Calculated properties

## Ti2Hf2CN3 (P4/mmm, No. 123), S substituting for C, 1 in 4
DFT-PBEsol results
substitution energy: 0.3 eV

## Ni8Ru (I4/mmm, No. 139), (1 0 1)-oriented surface, 12.7 Å film
DFT (r2SCAN) results
density of states within about 0.2 eV of the Fermi level: 0.923 states/eV per atom
spin polarisation near the Fermi level: -64.35 %
largest spin moment on one atom: 1.720 μB

## Ni3CoCa2As4 (P-4m2, No. 115)
TM results
density of states within about 0.4 eV of the Fermi level: 0.505 states/eV per atom
spin polarisation near the Fermi level: -6.86 %
largest spin moment on one atom: 1.138 μB

## MoNbAs3 (Cm, No. 8)
DFT (r2SCAN) results
density: 7.532 g/cm³
mean distance to the nearest neighbour: 2.537 Å
lattice constant a: 13.50 Å
lattice constant b: 3.349 Å
lattice constant c: 9.806 Å
β of the conventional cell: 124.6 °

## MgYCu (P-62m)
PET-MAD-S 1.6 (machine-learned potential) results
elastic constant C44: 39.74 GPa
Poisson's ratio (Hill average): 0.312
longitudinal speed of sound in a polycrystal: 4.380 km/s
transverse speed of sound in a polycrystal: 2.290 km/s
elastic Debye temperature: 275.0 K

## PtCs2H4 (P42/mnm, No. 136), (1 0 0)-oriented surface, 6.1 Å film
DFT-PBEsol results
ionization energy: 4.3 eV

## CrB2 (P63/mmc, No. 194), neutral missing B atom (site 3 of 3), 48-atom cell
MS0 results
remark: doubtful
spin polarisation near the Fermi level: -4.60 %
largest spin moment on one atom: 1.879 μB

## MnHf2B2 (P4/mbm, No. 127), (1 0 1)-oriented surface, 8.7 Å film
SevenNet-l3i5 (machine-learned potential) results
surface energy: 2.9 J/m2

## SnGa6AgCa2 (C222, No. 21), Ti substituting for Ca, 1 in 6
hybrid DFT (HSE06) results
remark: doubtful: it includes the strain energy of another functional's geometry
substitution energy: 2.7 eV

## Cu2O3 (Cmmm, No. 65), neutral interstitial Cu, 30-atom cell
GAM results
density of states within about 0.4 eV of the Fermi level: 0.638 states/eV per atom
spin polarisation near the Fermi level: -5.78 %
net spin moment of the cell: 5.356 μB
largest spin moment on one atom: 0.383 μB

## WHfSi (Pnma, No. 62), In substituting for Si, 1 in 8
r²SCAN+rVV10 results
density of states within about 0.4 eV of the Fermi level: 0.338 states/eV per atom

## VMoS4 (C2/m, No. 12), 2D slab, 1 layer
optB88-vdW results
calculated band gap: 0.0 eV

## YLi2RbCl6 (R-3, No. 148), neutral missing Cl atom, 40-atom cell
WC results
net spin moment of the cell: 1 μB
largest spin moment on one atom: 0.498 μB

## CaSrNI (R-3m, No. 166)
DFT-PBEsol results
elastic constant C33: 92.12 GPa
elastic constant C44: 27.33 GPa
Poisson's ratio (Hill average): 0.248
longitudinal speed of sound in a polycrystal: 4.446 km/s
transverse speed of sound in a polycrystal: 2.574 km/s
elastic Debye temperature: 295.0 K

## In6Rh4Sc5Hf (Amm2, No. 38)
DFT-PBEsol results
remark: doubtful
energy of mixing from Hf3Rh2In3 and Sc3Rh2In3 in the P-62m structure: -3.091 meV/atom

## Ag2Se (Pnma, No. 62), (0 1 0)-oriented surface, 7.2 Å film
DFT (r2SCAN) results
surface energy: 0.5 J/m2